Calculated properties

Compound, Space group, System, Theory, Remark, Result, lab value
Sr3Sc2O5Te, P4/mmm, -, GW (G0W0@HSE06), -, calculated band gap 4.0 eV, -
tetragonal LuInP2O8, I-4m2, -, vdW-DF, -, energy of mixing from LuPO4 and InPO4 in the I41/amd structure -1.254 meV/atom, -
orthorhombic CsPSSe2, Immm, -1.6% [100] uniaxial strain, DFT-HSE06, -, calculated band gap 2.3 eV, -
orthorhombic PdSe2F, C2221, +1% [100] uniaxial strain, r²SCAN+rVV10, -, "density of states within about 0.2 eV of the Fermi level 0.486 states/eV per atom; energy relative to the unstrained cell 0.218 meV/atom; uniaxial stress, positive in tension 0.405 GPa", -
cubic Sr3AsBr3, Pm-3m, -, HISS, -, bulk modulus 32 GPa, -
Zr2Nb2VN5, P3m1, on the lattice of Ta2Nb2VN5, rSCAN, -, calculated band gap 0.0 eV, -
chalcopyrite CuAlS2, -, -, DFT-r2SCAN, -, lowest optical phonon at the zone centre (negative if imaginary) 82.29 cm⁻¹; mean lattice thermal conductivity at 300 K 7.224 W/(m K); lattice thermal conductivity across the c axis at 300 K 7.101 W/(m K); lattice thermal conductivity along the c axis at 300 K 7.472 W/(m K); mean lattice thermal conductivity at 300 K with a single isotope of each element 7.251 W/(m K), -
tetragonal Ti2Co3Al, P4/mmm, -, DFT-r2SCAN, -, density of states within about 0.2 eV of the Fermi level 0.372 states/eV per atom; spin polarisation near the Fermi level 79.17 %; shear modulus (Hill average) 97.22 GPa; Young's modulus (Hill average) 244.9 GPa; elastic constant C11 274.7 GPa; elastic constant C12 116.6 GPa, -
Y2ZrCu3, P-3m1, -, DFT-r2SCAN, -, "resistivity times mean free path, ρλ (along c) 16.86 10⁻¹⁶ Ω m²", -
monoclinic InAl3P2Sb2, Cm, -, DFT (LDA), -, hole mass (harmonic mean over directions) 0.186 m_e, -
orthorhombic CsKPdCl4, Pmmm, -, BEEF-vdW, -, shear modulus (Hill average) 5.91 GPa; Young's modulus (Hill average) 15.09 GPa; Poisson's ratio (Hill average) 0.276; longitudinal speed of sound in a polycrystal 2.615 km/s; transverse speed of sound in a polycrystal 1.454 km/s, -
hexagonal Al2O3, P63/mmc, P = 12 GPa, DFT-HSE06, -, calculated band gap 6.7 eV, "Al2O3 (hR10, R-3c) at ambient pressure: band gap = 8.7 eV (ceramic, >99% purity)"
orthorhombic VGa, Cmcm, -, MACE-MPA-0 (machine-learned potential), -, lowest optical phonon at the zone centre (negative if imaginary) 72.31 cm⁻¹, -
orthorhombic Mg3ZnSe2Te2, Amm2, -, HISS, -, mean electron mass 0.20 m_e, -
hexagonal LiCaScF6, P-6, -, DFT-PBEsol, doubtful, mean electron mass 4.37 m_e, -
orthorhombic Hg4MgSe2Te3, Imm2, -, N12-SX, -, calculated smallest direct gap 0.213 eV, -
orthorhombic YCu3AgZn2, Fmm2, -, DFT-r2SCAN, -, energy of formation -0.2 eV/atom, -
hexagonal VTe2, P-6m2, "+2% biaxial strain in (0001), no Poisson relaxation", SOGGA, -, largest spin moment on one atom 0.985 μB, -
rhombohedral Mo2SSeTe2, R3m, +2.4% isotropic strain within the (0001) plane, rVV10, doubtful: two programs disagree under rVV10, energy relative to the unstrained cell 13.35 meV/atom, -
tetragonal EuAg2Zn2, I4/mmm, -, SevenNet-l3i5 (machine-learned potential), -, bulk modulus 56 GPa, -
rhombohedral MoS2, -, -1.5% [11-20] uniaxial strain, B3LYP, -, calculated band gap 1.9 eV, -
PdAgCu, P3m1, -, DFT-PBEsol, -, elastic constant C13 109.9 GPa; elastic constant C33 262.5 GPa; elastic constant C44 47.81 GPa; Drude plasma energy (mean over directions) 6.716 eV; Drude plasma energy (in the basal plane) 6.890 eV; Drude plasma energy (along c) 6.353 eV, -
Sn7Ge3PbSi, P3m1, at 1.5 GPa, DFT-r2SCAN, -, lattice constant a 4.408 Å; lattice constant c 21.61 Å; density 5.864 g/cm³; mean distance to the nearest neighbour 2.654 Å; shortest distance from Sn to its first shell of neighbours 2.630 Å; longest distance from Sn to its first shell of neighbours 2.819 Å, -
monoclinic NbSnPt2Se8, P2/m, -, r²SCAN+rVV10, -, volume 23 Å³/atom, -
α-TeO2, P41212, "-3% biaxial strain in the (110) plane, other dimensions held", DFT-r2SCAN, -, mean distance to the nearest neighbour 1.890 Å; shortest distance from O to its first shell of neighbours 1.889 Å; longest distance from O to its first shell of neighbours 2.127 Å, -
orthorhombic Cu2HgSnTe2Se2, Fmm2, -, HISS, -, volume 27 Å³/atom, -
trigonal Fe2Co, P-3m1, "+3% biaxial strain in (0001), no Poisson relaxation", DFT-HSE06, -, "density of states within about 0.2 eV of the Fermi level 0.350 states/eV per atom; spin polarisation near the Fermi level -39.00 %; largest spin moment on one atom 3.199 μB; energy relative to the unstrained cell 25.35 meV/atom; mean in-plane stress, positive in tension 10.27 GPa", -
tetragonal ZrAlN2, I41/amd, -, DFT-r2SCAN, -, density 5.785 g/cm³; mean distance to the nearest neighbour 2.025 Å; lattice constant a 4.433 Å; lattice constant c 8.541 Å; mean distance from the Zr site to its 6 nearest neighbours 2.253 Å, -
tetragonal FrRbK2OI2, I4mm, -, PET-MAD-S 1.6 (machine-learned potential), -, elastic constant C44 4.47 GPa; Poisson's ratio (Hill average) 0.259, -
triclinic MgCdZnSe3, P1, -, DFT-PBEsol, -, bulk modulus 54 GPa, -
orthorhombic B5N2As3, Imm2, -, PET-MAD-S 1.6 (machine-learned potential), -, bulk modulus 193 GPa, -
tetragonal CdCu2ZnO4, P-42m, -, DFT-PBEsol, -, energy of formation -0.8 eV/atom, -